trigonal In₂Ge₂O₅ (#164) / LDA / volume per atom: 13 Å3/atom
orthorhombic SiI₃At (#31), 4 GPa / rev-vdW-DF2 / volume per atom: 34 Å3/atom
tetragonal Yb₂PdAuSb₂ (#115) / mBEEF / volume per atom: 24 Å3/atom
tetragonal CaAuP (#119) / PET-OMat-S (machine-learned potential) / heat of formation: -0.8 eV atom⁻¹
tetragonal CsAgCdTe₂ (#119) / BLYP / lowest zone-center optical phonon frequency (negative if imaginary): 25.52 cm⁻¹
AmOBr, sheet, +1.5% biaxial strain in its plane / r2SCAN (remark: doubtful) / lowest zone-center optical phonon frequency (negative if imaginary): 59.47 cm⁻¹
MgSn5O6 (P4mm), +1% biaxial strain in the (001) plane / r2SCAN+D3(BJ) / lattice constant a: 3.858 Å / c: 14.09 Å / D_calc: 5.651 g/cc / mean NN distance: 2.165 Å / minimum first-shell coordination distance d_min of Mg: 1.973 Å / maximum distance from Mg to its first-shell neighbors: 1.973 Å
monoclinic MnAsS₄ (#12), parallel magnetic moments / HSE06 / calculated E_gap: 0.0 eV